Computed values

ZnF_ads → Zn_ads + F_ads on the (111) surface of platinum / r²SCAN+rVV10//rev-vdW-DF2 (remark: the same calculation in rev-vdW-DF2 missed its lab check) / reaction barrier measured from the adsorbed reactant: 1.33 eV
elementary step CH₃CH₂CH₂CH₂* → CH₃CH₂CH₂CH* + H* on the Si-terminated (210) surface of TiSi (cell with b < c < a) / r²SCAN+rVV10//rev-vdW-DF2 (remark: the same calculation in rev-vdW-DF2 missed its lab check; the barrier may be too low, as DFT didn't follow the whole path) / reaction barrier measured from the adsorbed reactant: 0.71 eV